formula	system	functional	remark	E_sol (ref. free Y atom) [eV]
additional Y atom in phosphosilicate glass (PSG) containing one P atom for every eight Si atoms	total charge +2, E_F halfway between the band edges, sample mean over cells with the metal at each cell's lowest-energy site	DD-PBE0 on r²SCAN geometries	not checked against measurements; the glass is a bond-switching model; charge or spin leaves the guest in some cells	-6.11